Calculated properties

CaLa2Pt in R3m was studied in r²SCAN, where its platinum electric field gradient (V_zz) equals -6.34 ×10²¹ V/m² and its η of the EFG at Pt equals 0.00.
Within r²SCAN, PtAuZn6 in R-3m, no. 166 is found to have a gold electric field gradient (V_zz) of 0.82 ×10²¹ V/m², a η of the EFG at Au of 0.00, an absolute value of eQV_zz/h at the gold nucleus of 10.8 MHz and a max. NQR freq. (Au) of 5.40 MHz.
CePdSb2 in P4/nmm, no. 129 was studied in r²SCAN, where its palladium electric field gradient (V_zz) equals 2.78 ×10²¹ V/m², its η of the EFG at Pd equals 0.43, its absolute value of eQV_zz/h at the palladium nucleus equals 44.4 MHz and its max. NQR freq. (Pd) equals 12.9 MHz.
PuPd6Hg in P4/mmm was studied in r²SCAN, where its mercury electric field gradient (V_zz) equals 1.17 ×10²¹ V/m², its η of the EFG at Hg equals 0.75, its absolute value of eQV_zz/h at the mercury nucleus equals 11.0 MHz and its max. NQR freq. (Hg) equals 5.99 MHz.